First-principles data

r2SCAN gives ZnB4Ge (space group Pmmm) (at 9 GPa) an average DOS within approximately ±0.2 eV of the Fermi level of 0.174 states/eV per atom.

PBE+D3(BJ) gives PbAl<sub>4</sub> (space group #166) an average DOS within approximately ±0.2 eV of the Fermi level of 0.427 states/eV per atom.